Simulation summary

Task: estimate the r2SCAN ΔSCF on HSE06 geometries result for an O atom (bonded to 2 Si at 1.64 to 1.68 Å with an angle of 143°; 5.7 Å from the defect's centre; 0.1 Å into the Si0.75Ge0.25 from the Si0.75Ge0.25/SiO2 interface at the channel's upper face) at interstitial H (charge -1; 1.4 Å into the amorphous SiO2 from the Si0.75Ge0.25/SiO2 interface at the channel's upper face) in a stack of HfO2/SiO2 on strained Si0.75Ge0.25(001) lattice-matched in plane to Si (remark: atoms' shifts narrowly missed their lab check; one small model of the interface; the alloy is an ordered stand-in; includes this model's interface dipole).
Answer: O 1s binding energy shift with respect to the average peak position within the amorphous SiO2 on top of the channel without the defect -1.36 eV

Task: estimate the ωB97M-V//ωB97X-D3(BJ) result for the reaction HfFCl2(g) + e⁻ → HfCl2⁺(g) + F(g) + 2e⁻ (remark: not checked against measurements).
Answer: 0 K thermochemical limit for the reaction 14.31 eV

Q: What does PBE0-D3(BJ)//ωB97X-D3(BJ) give for the gas-phase dissociative ionization e⁻ + 1-C6H12 → CH3CH2CH2CHCHCH2 + H⁺ + 2 e⁻ (parent molecule: 1-hexene)?
A: The 0 K thermochemical limit for the reaction is 17.00 eV.

Task: estimate the RPBE//r2SCAN+rVV10 result for Cl-substituted rutile SnO2(110) (initially bare, 1.6 O/nm² replaced, 2 Cl per O) (in-plane supercell area: 1.29 nm2) (remark: sensitive to the slab's thickness).
Answer: vacuum-level shift ΔE_vac from the unmodified surface, with the slab-interior potential as reference 0.33 eV

Q: What does r2SCAN+rVV10//rev-vdW-DF2 give for the reaction Ta(N(CH3)2)3(NH2)* → Ta(HN(CH3)2)(N(CH3)2)2(NH)* on N-terminated ε-TaN(10-11) (remark: the same calculation in rev-vdW-DF2 missed its lab check)?
A: The forward barrier Ea,fwd, referenced to the adsorbed reactant is 1.95 eV.

Q: What does ωB97M-V//r2SCAN+rVV10 give for PCl3 adsorbed on hydroxylated monoclinic ZrO2(-111), with 4.5 bridging OH per nm² (coverage 0.75 per nm², intact) (remark: not checked against measurements; at best metastable, as a reacted form is lower in r2SCAN+rVV10)?
A: The adsorption energy E_ads (negative = exothermic) is -0.83 eV.

Task: estimate the HSE06 hybrid DFT result for monoclinic ZrO2, space group P21/c, with La on 6.25% and Nb on 6.25% of cation sites (unstressed, disorder represented by a single Zr28La2Nb2O64 quasirandom cell).
Answer: mean static k value at fixed strain 21.5, smallest principal static relative permittivity, strain-clamped 17.5, middle eigenvalue of the static dielectric tensor at fixed strain 22.3 and highest principal component of the static clamped-strain permittivity 24.8

Q: What does LAK on r2SCAN geometries give for a Zn atom (bonded to 4 O; 3.85 Å from the defect) at an O vacancy holding one H (charge +1; as H on metal; the missing O was bonded to 3 In and 1 Zn; nearest metals Zn at 1.7 Å, In at 2.2 Å, In at 2.5 Å, In at 2.6 Å and In at 3.4 Å) in non-crystalline In–Ga–Zn oxide with [In]:[Ga]:[Zn] = 3:1:2 (remark: such values missed their lab check; a learned potential made the glass; includes a lasting rearrangement of the glass)?
A: The zinc-67 quadrupolar coupling C_Q is -33.7 MHz.